DFT results

With HSE, we obtain for an O-vacancy defect near the Hf0.5Zr0.5O2(100) (orthorhombic)/Al2O3 (amorphous) interface (3-coordinated site (all Al) in amorphous Al2O3, 3.9 Å away from interface 2) (remark: one site in one model; a metastable level; not converged with the cell's size; this method missed its lab check) a transition level above valence band of orthorhombic Hf0.5Zr0.5O2 (+1/0) of 3.45 eV, a transition level below conduction band of orthorhombic Hf0.5Zr0.5O2 (+1/0) of 2.12 eV, a transition level above valence band of amorphous Al2O3 (+1/0) of 3.12 eV and a transition level below conduction band of amorphous Al2O3 (+1/0) of 2.32 eV.
Calculations on a missing oxygen atom with 2 added hydrogen atoms near the interface of o-Hf0.5Zr0.5O2(100) on a-SiO2 (d_int = 0.6 Å (in a-SiO2, from interface #1)) with HISS (remark: one site in one model; a metastable level in HSE06; the same calculation in HSE06 missed its lab check) yield a transition level above valence band of orthorhombic Hf0.5Zr0.5O2 (+2/+1) of 5.44 eV and a transition level above valence band of orthorhombic Hf0.5Zr0.5O2 (+1/0) of 3.83 eV.